compound; symmetry; system; theory; remark; surface energy γ [J/m²]
Pt2Pd5 (001) surface; C2/m, no. 12; film thickness 12.2 Å; DFT-HSE06; doubtful: it includes the strain energy of another functional's geometry; 1.6